Simulation summary

Calculations on CF2 adsorbed on bare tetragonal SrTiO3(001), SrO-ended (coverage 0.83 per nm², intact) with r2SCAN+rVV10 (remark: partly dissociated, with a bond stretched by over 18%; the real surface's reconstruction is left out; at best metastable, as a reacted form is lower in r2SCAN+rVV10) yield a shortest C-Sr bond length between adsorbate and surface of 2.73 angstrom, a shortest F-Sr bond length between adsorbate and surface of 2.60 angstrom, a shortest C-O bond length between adsorbate and surface of 1.31 angstrom and a largest change in C-F bond length on adsorption of 0.267 angstrom.